PBE0-D3(BJ) run on gaseous [IrCl(PF3)2]2 finished: dipole moment μ = 0.36 D
r²SCAN run on zinc-blende ZnS, P_{S}, charge +3, C1 symmetry, local vibrational mode: the 2nd highest of 4 found about its light atoms, mainly a stretch of S-P (remark: the defect has a further local mode, which wasn't calculated; the cell may be too small) finished: proportion of the vibrational mode's kinetic energy localised on the phosphorus of the defect = 0.48, fraction of the mode's kinetic energy on one S atom 2.19 Å from the defect P atom = 0.42, fraction of the mode's kinetic energy on one S atom 2.17 Å from the defect P atom = 0.04, angular deviation from ⟨110⟩ of the motion of the phosphorus atom in the defect = 19 deg
rev-vdW-DF2 run on Si(001)-2×1 surface without adsorbates, band of the Ge-Si stretch of SiH bonded to two Cl and Ge (one mode per cell) at the reacting site after the step SiH2Cl2(g) → SiHCl2* + H* (at neighbouring atoms of two dimers in one row (bare Ge and bare Ge)), cell area 2.4 nm² (remark: the product may have lower forms) finished: average length of the stretching bonds = 2.375 angstrom
r²SCAN run on amorphous In-Ga-Zn oxide (In:Ga:Zn = 2:1:3), O atom (bonded to 1 In and 3 Zn; 3.41 Å from the defect) at an O vacancy (charge +2; the missing O was bonded to 2 In and 1 Zn; nearest metals Zn at 2.1 Å, In at 2.4 Å, In at 2.8 Å, Zn at 3.1 Å and Zn at 3.1 Å) (remark: such values missed their lab check; a learned potential made the glass; includes a lasting rearrangement of the glass) finished: nuclear quadrupole coupling constant C_Q of ¹⁷O = 3.60 MHz, asymmetry parameter of the nuclear quadrupole interaction = 0.31
RPBE on r2SCAN+rVV10 geometries run on short-circuited IrO2(100)/Hf0.5Zr0.5O2(001)/IrO2(100) capacitor with a polar Pca2_1 film and O-terminated electrodes, 8 cation planes thick, ordered alloy, rutile IrO2 strained to fit the film, abrupt single-domain model, polarization counted from cubic fluorite, with 1/2 N added for each outermost cation at its top interface, at the top electrode (remark: the same calculation in r2SCAN+rVV10 missed its lab check; an electrode reconstructed; includes any change in the interface's bonding) finished: change in electron Schottky barrier height on polarization reversal (P away from minus toward the electrode) = 0.20 eV
DLPNO-CCSD(T)/CBS//B3LYP-D4 plus ωB97M-V/SMD solvation run on transformation of HF plus SiF2(OH)(GeH3) into SiF3(OH) plus GeH4 under aqueous conditions, non-ionized species at 1 mol·L⁻¹ in pure water, solvent not modeled explicitly (remark: checked against only a few measurements; the continuum hydrates HF too weakly) finished: change in Gibbs energy on reaction at 25 °C = -130.4 kJ mol⁻¹
HSE06 run on substitutional Si on an Hf site near the amorphous HfO2/amorphous In3GaZn2O8 interface, layer: amorphous HfO2, distance from interface 1: 2.5 Å, bonded atoms: 8 O (remark: one site in one model; a metastable level; not converged with the cell's size; this method missed its lab check; includes rebonding) finished: E − EV of amorphous In3GaZn2O8 for the vertical +1 → 0 transition = 2.59 eV, reorganization energy in the final charge state, q = +1 → 0 = 1.84 eV, configuration-coordinate difference ΔQ between the +1 and 0 charge states = 16.6 amu^½ Å
PBEsol on r2SCAN geometries run on HfC (space group Fm-3m), Ga diffusing by the vacancy mechanism, substitutional on the C site, paired with V_C (remark: not checked against measurements) finished: solute–vacancy binding enthalpy at 0 K (positive when the pair is bound) = 0.06 eV
r2SCAN with semicore states run on a-GaZnO (Ga:Zn = 1:1), Ga atom (bonded to 4 O at 1.83 to 1.96 Å), melt-quench model no. 5, without defects (remark: such values missed their lab check; a learned potential made the glass) finished: ⁷¹Ga C_Q = -23.6 MHz
rev-vdW-DF2 run on the transition state for diffusion of N into the Sc-terminated ScSi(010) surface, axes c < a < b, 1.7 N atoms/nm², between its most stable site on the surface and that up to 2.15 Å deep finished: Δz of N from the topmost clean-surface atoms (positive outward) = -1.26 angstrom, N–Si NN distance = 1.74 angstrom, N–Sc NN distance = 1.98 angstrom, Bader charge of the nitrogen atom = -2.07 e
r2SCAN ΔSCF run on amorphous 4:1:1 indium-gallium-zinc oxide, metal atom (of those within 4 Å) whose 1s level changes most at an O vacancy (charge +2) (remark: not checked against measurements; a learned potential made the glass; without the cell's charged background, about 0.2 eV higher per unit of positive charge; most sites include a lasting rearrangement of the glass) finished: site-averaged In 3d CLS (22 In sites, site BE minus mean In BE in the defect-free film) = 0.42 eV, minimum In 3d core-level binding-energy shift over 22 In sites (relative to the In mean in the defect-free film) = -0.64 eV, highest indium 3d binding-energy shift among the 22 sites occupied by indium, with that element's mean in the defect-free film taken as zero = 0.89 eV
rev-vdW-DF2 run on reaction CH3OH* → CH3* + OH* on Ru(0001) precovered with 5.9 CH3 per nm², surface cell area 1.02 nm² finished: dTS(C-O), breaking bond = 2.20 angstrom, ν‡ (magnitude of the imaginary frequency, fixed slab) = 350 cm^-1, Bader charge on the adsorbate in the transition state (net) = -0.34 e, zero-point vibrational energy correction to the forward reaction barrier = -0.17 eV
HSE06 run on O interstitial near the m-HfO2(001)/a-SiO2 interface, 2.1 Å into the monoclinic HfO2 from interface 1, bonded to 1 O at charge +2, bonded to 1 Hf + 2 Si at charge -2 (remark: one site in one model; includes a wider rearrangement of the stack; the defect moves or rebonds away from this site; not converged with the cell's size; its depth differs with its charge; this method missed its lab check; includes rebonding) finished: configuration-coordinate difference ΔQ between the +2 and 0 charge states = 28.4 amu^½ Å
r2SCAN ΔSCF on HSE06 geometries run on Si3N4/Al0.25Ga0.75N system (polar Al0.25Ga0.75N orientations), Si atom (bonded to 4 N at 1.66 to 1.87 Å; 1.8 Å from the defect's centre; 2.9 Å into the amorphous Si3N4 from the interface at the N face (000-1) of Al0.25Ga0.75N) at an N vacancy (charge +1; 2.3 Å into the amorphous Si3N4 from the interface at the N face (000-1) of Al0.25Ga0.75N) in a stack (remark: atoms' shifts narrowly missed their lab check; one small model of the interface; includes a wider rearrangement of the stack; a bond of the stack has broken; a lower structure may be missing; the frozen core made Si's shifts 12% too large in test molecules) finished: XPS binding-energy shift of Si 2p from the same atom's defect-free value = -0.02 eV
r2SCAN with semicore states run on amorphous 10:1:1 indium-gallium-zinc oxide, Ga atom (bonded to 4 O at 1.83 to 1.87 Å), melt-quench model no. 7, without defects (remark: such values missed their lab check; a learned potential made the glass) finished: ⁷¹Ga C_Q = -11.7 MHz
HISS run on interstitial O in amorphous In-Ga-Zn oxide (In:Ga:Zn = 5:1:6) (remark: a learned potential made the glass; not checked against measurements; it may sooner change its charge at most sites; a lower hop is often missed) finished: standard deviation over sites of the lowest single-hop barrier (charge 0, the O-O bond passes to another pair of O) = 0.36 eV
r2SCAN + transition-state theory with a kT/h prefactor run on O vacancy near the amorphous SiO2/β-Ga2O3(-201) interface, 0.4 Å into the amorphous SiO2 from interface 1, total charge +2, reaction: H in the O vacancy + H on a nearby anion → the vacancy + H2 (remark: one path at one site in one model; an end point may not be fully relaxed; more than one step, with one saddle converged; the products have a lower arrangement; not checked against measurements) finished: log10 of the reverse-reaction rate per second with zero-point vibrational energy correction, 125 °C = -0.8, log10 of the reverse-reaction rate per second with zero-point vibrational energy correction, 400 °C = 5.1
r²SCAN run on Mo (space group Im-3m), cleavage fracture on a (100) plane decorated with Ru_Mo substitutional defects, 1 Ru per 4 primitive in-plane unit cells (planar density 2.52 × 10¹⁴ cm⁻²), electrically neutral cell, fracture plane between layers 1.58 Å apart, Ru inside the crystal before fracture (remark: r2SCAN probably overstates the clean faces' magnetism) finished: net Bader charge of ruthenium = -0.85 e, closest Ru-Mo contact = 2.746 angstrom, dilation normal to the plane of the sheet = -0.02 angstrom
TASK on r2SCAN geometries run on InAs (F-43m) with Mn on 3.12% of the In sites (5.6×10²⁰ cm⁻³), periodic array of neutral dopants, at the undoped r2SCAN+rVV10 lattice, no spin-orbit coupling (remark: not checked against measurements) finished: ΔE_VBM (doped − undoped, lowest sublevel, maj. spin) = -0.615 eV, spectral weight of the lowest component of the split valence band maximum in the majority-spin channel = 8 %, doping-induced shift of the second-lowest level of the split valence band edge (majority spin) = 0.165 eV, host VBM character of the second-lowest VBM-derived majority-spin level = 91 %
PBEsol with a finer k-mesh on r2SCAN+rVV10 geometries run on short-circuited LaNiO3(001)/wurtzite GaN(0001)/LaNiO3(001) capacitor with NiO2-terminated electrodes, 8 cation planes, cubic perovskite LaNiO3 electrodes pseudomorphically strained to the film, single domain (remark: the same calculation in HSE06 missed its lab check; an electrode reconstructed; an interface reacted; sensitive to spin; in GaN, electron barriers came out too high and hole barriers too low) finished: electron injection barrier at the electrode from which the polarization points away = 0.93 eV, electron barrier Φe at the interface with positive bound polarization charge = 0.87 eV, hole SBH at the interface on the tail side of the polarization vector = 0.99 eV, Schottky barrier for holes ΦBp (P toward the contact) = 1.05 eV
HSE06 run on BiSbTe3 (space group P2/m), Cl_{Te}, ordered alloy, 1e, local environment 2Sb+4Bi, average bond 3.23 Å (remark: a further charge may be stable; this method missed its lab check) finished: highest thermodynamically stable charge state = 1 e, lowest thermodynamically stable charge state = 0.00 e
r²SCAN run on a-InGaO (In:Ga = 1:5), Ga atom (bonded to 4 O; 3.16 Å from the defect) at interstitial H (charge -1; as a hydroxyl; nearest metals In at 2.5 Å, Ga at 2.6 Å, Ga at 2.6 Å, In at 3.0 Å and Ga at 3.2 Å) (remark: not checked against measurements; a learned potential made the glass; metals trap two of the electrons, and in HSE06 such forms are almost never as stable as charge +1; without the cell's charged background, about 0.2 eV higher per unit of positive charge; with the core hole its sign may differ) finished: initial-state ΔBE(Ga 1s) vs. the Ga mean in the defect-free film = 0.36 eV, initial-state Ga 1s core-level binding energy shift relative to the same atom in the defect-free structure = -0.11 eV
DD-r2SCAN run on sinoite (Si2N2O), N_{O}–C_{N}, most stable geometry for each charge state (remark: the supercell may bias an open shell's anisotropy; not checked against measurements) finished: lowest eigenvalue of the elastic dipole tensor in charge state -1, with the Fermi level at the VBM (positive for lattice expansion) = 5.4 eV, second-largest principal value of the elastic dipole tensor Pij at q = -1 with the Fermi level at the valence band edge (positive sign for expansion) = 8.9 eV, highest principal component of the elastic dipole tensor, P_max (charge state -1, Fermi level at the valence band maximum, positive for expansion of the host) = 11.9 eV
r2SCAN on HSE06 geometries run on monoclinic HfO2 (space group P21/c), Al on Hf's site next to interstitial Cu, charge +3, spin 1/2, about C1 symmetry, nucleus: O with 3 Hf at 2.05 to 2.14 Å, 2.53 Å from the atom with the most spin finished: ¹⁷O quadrupolar coupling constant CQ = -1.63 MHz, spin density integrated over the atom's Voronoi cell = 0.142 electrons